Formula, System, Functional, Remark, Bader charge of Cl (ground state) [e], "Bader charge of Cl (with the core hole, counting its charge) [e]", Adsorbate's gain of Bader electrons with the core hole (which overstates the charge transfer)
"hydroxylated monoclinic HfO2(-111), with 2.3 terminal OH and 2.3 bridging OH per nm²", "Cl atom (bonded to Hf of the surface) of intact adsorbed SOCl2, coverage 0.76 per nm²", r²SCAN on r²SCAN+rVV10 geometries, "partly dissociated, with a bond stretched by over 18%; at best metastable, as a reacted form is lower", -0.56, 0.07, 0.24